Computed values

Within r²SCAN, BiTe (bismuth monotelluride) [#225] (+0.75% biaxial strain in the (001) plane) is found to have a density of states within about 0.2 eV of the Fermi level of 0.790 states/eV per atom, a mean Fermi velocity of 11.85 10⁵ m/s, an energy relative to the unstrained cell of 1.469 meV/atom and a mean in-plane stress, positive in tension of 0.908 GPa.